Simulation summary

Task: estimate the r²SCAN result for hexagonal ScZn3 (P63/mmc, #194).
Answer: Sc 3d contribution to N(E_F) in states per eV per Sc atom 1.04 and Zn 3d contribution to N(E_F) in states per eV per Zn atom 0.011

Task: estimate the r²SCAN+rVV10 result for tetragonal CaLa2SnO (P4/mmm, #123).
Answer: Ca 3d contribution to N(E_F) in states per eV per Ca atom 0.49, La 5d contribution to N(E_F) in states per eV per La atom 1.16, La 4f contribution to N(E_F) in states per eV per La atom 0.17, Sn 5s contribution to N(E_F) in states per eV per Sn atom 0.015, Sn 5p contribution to N(E_F) in states per eV per Sn atom 0.20 and O 2p contribution to N(E_F) in states per eV per O atom 0.081

Task: estimate the r²SCAN result for tetragonal Sc12HfIn3 (P4/mmm, #123).
Answer: Sc 3d contribution to N(E_F) in states per eV per Sc atom 0.71, Hf 5d contribution to N(E_F) in states per eV per Hf atom 0.98, In 5s contribution to N(E_F) in states per eV per In atom 0.009 and In 5p contribution to N(E_F) in states per eV per In atom 0.20

Task: estimate the r²SCAN result for tetragonal CaIrPtGa2 (P4/nmm, #129).
Answer: Ca 3d contribution to N(E_F) in states per eV per Ca atom 0.24, Ir 5d contribution to N(E_F) in states per eV per Ir atom 0.32, Pt 5d contribution to N(E_F) in states per eV per Pt atom 0.23, Ga 4s contribution to N(E_F) in states per eV per Ga atom 0.069 and Ga 4p contribution to N(E_F) in states per eV per Ga atom 0.37

Task: estimate the r²SCAN+rVV10 result for tetragonal BaFeP (P4/nmm, #129).
Answer: Ba 5d contribution to N(E_F) in states per eV per Ba atom 0.70, Fe 3d contribution to N(E_F) in states per eV per Fe atom 0.75 and P 3p contribution to N(E_F) in states per eV per P atom 0.11

Q: What does r²SCAN+rVV10 give for MgPt3O8 (R-3m)?
A: The Pt 5d contribution to N(E_F) in states per eV per Pt atom is 0.18 and the O 2p contribution to N(E_F) in states per eV per O atom is 0.096.

Q: What does r²SCAN give for orthorhombic CoNi3P2 (Ibam, #72)?
A: The Co 3d contribution to N(E_F) in states per eV per Co atom is 0.64, the Ni 3d contribution to N(E_F) in states per eV per Ni atom is 0.50 and the P 3p contribution to N(E_F) in states per eV per P atom is 0.32.

Q: What does r²SCAN give for rhombohedral Hf3Rh4Ag (R-3m, #166)?
A: The Hf 5d contribution to N(E_F) in states per eV per Hf atom is 0.53, the Rh 4d contribution to N(E_F) in states per eV per Rh atom is 0.56 and the Ag 4d contribution to N(E_F) in states per eV per Ag atom is 0.054.

Q: What does r²SCAN give for V2IrPd (P4/mmm)?
A: The V 3d contribution to N(E_F) in states per eV per V atom is 0.99, the Ir 5d contribution to N(E_F) in states per eV per Ir atom is 0.35 and the Pd 4d contribution to N(E_F) in states per eV per Pd atom is 0.14.

Q: What does r²SCAN give for hexagonal EuHg3 (P63/mmc, #194)?
A: The Eu 5d contribution to N(E_F) in states per eV per Eu atom is 0.96, the Eu 4f contribution to N(E_F) in states per eV per Eu atom is 0.28 and the Hg 5d contribution to N(E_F) in states per eV per Hg atom is 0.013.

Task: estimate the r²SCAN+rVV10 result for Ba2Sn2Bi (Cmmm).
Answer: Ba 5d contribution to N(E_F) in states per eV per Ba atom 0.28, Sn 5s contribution to N(E_F) in states per eV per Sn atom 0.040, Sn 5p contribution to N(E_F) in states per eV per Sn atom 0.32, Bi 6s contribution to N(E_F) in states per eV per Bi atom 0.031 and Bi 6p contribution to N(E_F) in states per eV per Bi atom 0.20

Task: estimate the r²SCAN result for tetragonal Ba2PdAu3Zn4 (P-4m2, #115).
Answer: Ba 5d contribution to N(E_F) in states per eV per Ba atom 0.71, Pd 4d contribution to N(E_F) in states per eV per Pd atom 0.17, Au 5d contribution to N(E_F) in states per eV per Au atom 0.061 and Zn 3d contribution to N(E_F) in states per eV per Zn atom 0.005